Calculated properties

orthorhombic beryllium silicon nitride by HSE06 -> calculated smallest valence-to-conduction band separation at the same k-point 6.66 eV, density 3.26 g cm⁻³, formation energy with respect to competing phases -140 meV per atom; vs experiment: density = 3.24 g/cm³ (298 K, X-ray)